DFT results

* orthorhombic CaPbH4 (#31), (100)-oriented surface, d_slab = 9.0 Å: DFT (PBEsol) electron affinity (EA) 2.45 eV
* InP, (110) thin film, around 8 Å in thickness: HSE03 electron affinity (EA) 3.74 eV
* pyrite PdSe2, (100)-oriented surface, d_slab = 12.6 Å: DFT (PBEsol) electronic density of states near the Fermi level (within about 0.2 eV) 0.458 states/eV per atom
* monoclinic GeSi7 (#12), neutral Li_i defect, in the silicon-rich limit, using a cell of 32 atoms: PET-OMat-S (machine-learned potential) defect formation enthalpy ΔH_f 0.20 eV
* trigonal Si3Sn2C (#150): DFT (PBEsol) (remark: doubtful) ε_s 19.4
* KAgGeF6 (F-43m), In substituting for Ge, 1 in 4: PBE+D3(BJ) (remark: doubtful: it includes the strain energy of another functional's geometry) energy of substitution 1.12 eV
* hexagonal NiRuSi (#189): DFT (r2SCAN) electronic density of states near the Fermi level (within about 0.2 eV) 1.020 states/eV per atom
* cubic PbRuFe2 (#225): DFT (PBEsol) unit-cell parameter a 6.145 Å, crystal density 12.02 g/cm³, ⟨d_NN⟩ 2.661 Å, shortest interatomic contact 2.661 Å
* tetragonal Al3As2Bi (#119): DFT (PBE) calculated band gap 0.60 eV
* tetragonal Al2NiCo (#123), (110)-oriented surface, d_slab = 8.0 Å: DFT (LDA) electronic density of states near the Fermi level (within about 0.2 eV) 0.639 states/eV per atom
* trigonal ZnMg2O3 (#164), Ag_Zn defect, sublattice concentration 1/4: DFT (PBE) total magnetic moment per cell 1 μ_B, largest single-site spin moment (m_max) 0.394 μ_B
* orthorhombic NiCo5Fe6 (#47): DFT (PBE) electronic density of states near the Fermi level (within about 0.4 eV) 0.842 states/eV per atom, spin polarization near E_F -62.29 %, largest single-site spin moment (m_max) 2.807 μ_B